Formula, Symmetry, Method, Shortest wavelength at which a waveguide's dispersion is anomalous [nm]
scheelite SrWO4, "I4_1/a, tetragonal", "MPB, on r2SCAN with the gap of HSE06", 603